Calculations on Ga5BAsSb5 (space group #25) with DFT-PBEsol yield a theoretical density of 5.624 g cm⁻³, an average nearest-neighbor distance of 2.533 angstrom, an a-axis length of 4.149 angstrom, a b-axis length of 4.169 angstrom, a unit cell dimension c of 17.81 angstrom and an average distance from the B site to its 4 nearest neighbors of 2.355 angstrom.

Calculations on Ti3Mo3C2N4 (space group #164) with DFT (r2SCAN) yield a theoretical density of 6.967 g cm⁻³, an average nearest-neighbor distance of 2.161 angstrom, an a-axis length of 2.937 angstrom, a unit cell dimension c of 16.32 angstrom and an average distance from the Ti site to its 6 nearest neighbors of 2.155 angstrom.

With DFT-PBE, we obtain for ordered Ta0.25Nb0.75C (space group #25) a theoretical density of 7.965 g cm⁻³, an average nearest-neighbor distance of 2.142 angstrom, an a-axis length of 3.742 angstrom, a b-axis length of 4.420 angstrom, a unit cell dimension c of 6.399 angstrom and an average distance from the C site to its 4 nearest neighbors of 2.163 angstrom.

Calculations on HgTlTe (space group #62) with DFT-PBEsol yield a theoretical density of 10.19 g cm⁻³, an average nearest-neighbor distance of 3.121 angstrom, an a-axis length of 7.445 angstrom, a b-axis length of 4.800 angstrom, a unit cell dimension c of 9.713 angstrom and an average distance from the Hg site to its 4 nearest neighbors of 3.100 angstrom.

With PBE+D3(BJ), we obtain for BiPSTe2 (space group #160) a theoretical density of 6.726 g cm⁻³, an average nearest-neighbor distance of 2.813 angstrom, an a-axis length of 3.996 angstrom, a unit cell dimension c of 28.23 angstrom and an average distance from the P site to its 6 nearest neighbors of 2.718 angstrom.

Calculations on C40 WSi2 with DFT-PBEsol yield a theoretical density of 9.970 g cm⁻³, an average nearest-neighbor distance of 2.562 angstrom, an a-axis length of 4.579 angstrom, a unit cell dimension c of 6.605 angstrom and a shortest W nearest-neighbor distance of 2.574 angstrom. In the lab, it shows a density of 10.12 g/cm³ (CrSi2 type (C40), X-ray density) and a = 4.614, c = 6.414 Å (hexagonal).

Calculations on Sc2SiGeO7 (space group #8) with DFT-PBEsol yield a theoretical density of 3.824 g cm⁻³, an average nearest-neighbor distance of 1.753 angstrom, an a-axis length of 6.478 angstrom, a b-axis length of 8.613 angstrom, a unit cell dimension c of 4.823 angstrom and an interaxial angle β in the conventional cell of 102.4 deg.

With DFT-PBEsol, we obtain for SrZn13 (space group #226) (under biaxial strain of -1% in the (001) plane) a theoretical density of 7.288 g cm⁻³, an average nearest-neighbor distance of 2.567 angstrom, a minimum first-shell distance around Zn of 2.490 angstrom, a maximum first-shell bond length around zinc of 2.912 angstrom and a strain perpendicular to the (001) plane of 0.481 %.

With DFT-PBE, we obtain for body-centered cubic Ag a theoretical density of 9.957 g cm⁻³, an average nearest-neighbor distance of 2.859 angstrom, an a-axis length of 3.301 angstrom and an average distance from the Ag site to its 8 nearest neighbors of 2.859 angstrom. In the lab, Ag (Fm-3m) shows a density of 10490 kg/m³ (>99% pure).

Calculations on SrTl (space group #221) (under biaxial strain of -1.2% in the (001) plane) with DFT-PBEsol yield a theoretical density of 7.552 g cm⁻³, an average nearest-neighbor distance of 3.468 angstrom, a minimum first-shell distance around Tl of 3.468 angstrom, a maximum first-shell bond length around thallium of 3.468 angstrom and a strain perpendicular to the (001) plane of 0.943 %.

With DFT-PBE, we obtain for LiPtO6Cl (space group P312) a theoretical density of 5.590 g cm⁻³, an average nearest-neighbor distance of 1.843 angstrom, an a-axis length of 4.924 angstrom, a unit cell dimension c of 4.717 angstrom and an average distance from the Pt site to its 6 nearest neighbors of 1.982 angstrom.

With DFT-PBE, we obtain for ordered GaAs0.75Sb0.25 (space group #38) (remark: doubtful) a theoretical density of 5.095 g cm⁻³.

Calculations on SrSnO2 (space group #160) with DFT-PBE yield a theoretical density of 5.115 g cm⁻³, an average nearest-neighbor distance of 2.227 angstrom, an a-axis length of 4.068 angstrom, a unit cell dimension c of 16.19 angstrom and an average distance from the Sr site to its 4 nearest neighbors of 2.500 angstrom.

With rev-vdW-DF2, we obtain for ReSeTe (space group #187) a theoretical density of 9.544 g cm⁻³, an average nearest-neighbor distance of 2.621 angstrom, an a-axis length of 3.463 angstrom, a unit cell dimension c of 13.16 angstrom and an average distance from the Re site to its 6 nearest neighbors of 2.621 angstrom.

With DFT-PBEsol, we obtain for InAsO4 (space group #152) a theoretical density of 4.698 g cm⁻³, an average nearest-neighbor distance of 1.774 angstrom, an a-axis length of 5.057 angstrom, a unit cell dimension c of 12.15 angstrom and an average distance from the In site to its 4 nearest neighbors of 2.050 angstrom.

With DFT-PBEsol, we obtain for WHfO4 (space group #30) a theoretical density of 10.15 g cm⁻³, an average nearest-neighbor distance of 2.002 angstrom, an a-axis length of 5.104 angstrom, a b-axis length of 4.729 angstrom, a unit cell dimension c of 5.781 angstrom and an average distance from the Hf site to its 6 nearest neighbors of 2.093 angstrom.

With DFT-PBEsol, we obtain for Ce2RuAlO6 (space group #123) a theoretical density of 7.502 g cm⁻³, an average nearest-neighbor distance of 2.043 angstrom, an a-axis length of 3.833 angstrom, a unit cell dimension c of 7.599 angstrom and an average distance from the Ce site to its 12 nearest neighbors of 2.703 angstrom.

Calculations on YInGaN3 (space group Imm2) with DFT-PBEsol yield a theoretical density of 7.158 g cm⁻³, an average nearest-neighbor distance of 2.205 angstrom, an a-axis length of 3.232 angstrom, a b-axis length of 4.736 angstrom, a unit cell dimension c of 9.563 angstrom and an average distance from the Ga site to its 6 nearest neighbors of 2.234 angstrom.

With DFT-PBE, we obtain for BiGaO3 (space group #194) a theoretical density of 7.776 g cm⁻³, an average nearest-neighbor distance of 2.042 angstrom, an a-axis length of 3.638 angstrom, a unit cell dimension c of 12.17 angstrom and an average distance from the Bi site to its 6 nearest neighbors of 2.388 angstrom.

With DFT-PBEsol, we obtain for SnWO5 (space group #31) a theoretical density of 6.445 g cm⁻³, an average nearest-neighbor distance of 1.886 angstrom, an a-axis length of 3.797 angstrom, a b-axis length of 3.859 angstrom, a unit cell dimension c of 13.45 angstrom and an average distance from the Sn site to its 5 nearest neighbors of 2.020 angstrom.

Calculations on Fe2PtPd (space group #123) with DFT-PBE yield a theoretical density of 12.33 g cm⁻³ and an average nearest-neighbor distance of 2.688 angstrom.

Calculations on CaMgOS (space group #6) (ordered Pm structure with 67% unlike-atom pairs) with DFT-PBEsol (remark: doubtful: the cells may differ in a second way, such as a distortion that only some of them made, so their differences needn't come from the stated change) yield a theoretical density of 2.717 g cm⁻³ and an average nearest-neighbor distance of 2.174 angstrom.

With DFT-PBEsol, we obtain for Ag4SrCS (space group P-6m2) a theoretical density of 6.585 g cm⁻³, an average nearest-neighbor distance of 2.333 angstrom, an a-axis length of 4.721 angstrom, a unit cell dimension c of 7.359 angstrom and a mean first-shell distance ⟨R⟩ for the Ag site of 2.887 angstrom.

With DFT (LDA), we obtain for RuIrGa2 (space group #123) a theoretical density of 13.55 g cm⁻³, an average nearest-neighbor distance of 2.569 angstrom, an a-axis length of 2.977 angstrom, a unit cell dimension c of 5.983 angstrom and an average distance from the Ir site to its 14 nearest neighbors of 2.769 angstrom.